1. SrPd3Cu2 (P6/mmm): r2SCAN meta-GGA interband ε2 (0.5 eV) 15, interband ε2 (0.75 eV) 9.7, interband ε2 (1 eV) 25, interband ε2 (1.25 eV) 36, interband ε2 (1.5 eV) 27, interband ε2 (2 eV) 21
2. LaAg6Si2 (P4/mmm): r2SCAN meta-GGA interband ε2 (0.5 eV) 80, interband ε2 (0.75 eV) 43, interband ε2 (1 eV) 26, interband ε2 (1.25 eV) 22, interband ε2 (1.5 eV) 18, interband ε2 (2 eV) 14
3. Dy2Tl (Pmmn): r2SCAN meta-GGA interband ε2 (3 eV) 10, interband ε2 (5 eV) 7.5
4. Cu7Ag (Fmmm): r2SCAN meta-GGA interband ε2 (0.5 eV) 8.2, interband ε2 (0.75 eV) 2.5, interband ε2 (1 eV) 1.1, interband ε2 (1.25 eV) 0.58, interband ε2 (1.5 eV) 0.38, interband ε2 (2 eV) 7.0
5. Lu3Pd5 (Cmcm): r2SCAN meta-GGA interband ε2 (0.5 eV) 65, interband ε2 (0.75 eV) 36, interband ε2 (1 eV) 31, interband ε2 (1.25 eV) 28, interband ε2 (1.5 eV) 21, interband ε2 (2 eV) 15
6. VWP2 (P-3m1): r2SCAN meta-GGA interband ε2 (3 eV) 18, interband ε2 (5 eV) 11
7. Zr4Bi3 (I-43d): r2SCAN meta-GGA interband ε2 (3 eV) 12, interband ε2 (5 eV) 12
8. Ti4GaSiC2 (P-6m2): r2SCAN meta-GGA interband ε2 (3 eV) 13, interband ε2 (5 eV) 12
9. ordered SrAg2Ga1.5Al0.5 (P-4m2): r2SCAN meta-GGA interband ε2 (3 eV) 4.1, interband ε2 (5 eV) 4.5
10. SrZn3Sn3 (R-3m): r2SCAN meta-GGA interband ε2 (0.5 eV) 111, interband ε2 (0.75 eV) 56, interband ε2 (1 eV) 32, interband ε2 (1.25 eV) 21, interband ε2 (1.5 eV) 21, interband ε2 (2 eV) 21
11. Sc4MgGa5 (P4/mmm): r2SCAN meta-GGA interband ε2 (3 eV) 16, interband ε2 (5 eV) 8.0
12. Fe4Co3 (I4/mmm): r2SCAN meta-GGA interband ε2 (3 eV) 18, interband ε2 (5 eV) 4.7
13. Sc4AgAu3 (R-3m): r2SCAN meta-GGA interband ε2 (0.5 eV) 85, interband ε2 (0.75 eV) 31, interband ε2 (1 eV) 12, interband ε2 (1.25 eV) 7.2, interband ε2 (1.5 eV) 7.0, interband ε2 (2 eV) 5.7
14. ZrAuAl2 (Cmcm): r2SCAN meta-GGA interband ε2 (3 eV) 15, interband ε2 (5 eV) 12
15. Pd15AlSn4 (P4/mmm): r2SCAN meta-GGA interband ε2 (3 eV) 12, interband ε2 (5 eV) 5.2
16. Zr2RuZn (P4/mmm): r2SCAN meta-GGA interband ε2 (0.5 eV) 51, interband ε2 (0.75 eV) 31, interband ε2 (1 eV) 28, interband ε2 (1.25 eV) 30, interband ε2 (1.5 eV) 32, interband ε2 (2 eV) 26